DFT results

formula; system; theory; remark; oxygen-17 quadrupolar coupling C_Q [MHz]
a-InGaZnO₄ at a low density of 5.53 g/cm³; "O atom (bonded to 2 In and 1 Zn; 2.86 Å from the defect) at an O vacancy holding two H (charge +2; as one H on metal and a hydroxyl; the missing O was bonded to 2 In and 1 Zn; nearest metals In at 2.1 Å, In at 2.1 Å, Zn at 2.6 Å, Zn at 3.6 Å and Zn at 3.6 Å)"; LAK on r2SCAN geometries; "such values missed their lab check; a learned potential made the glass"; 3.77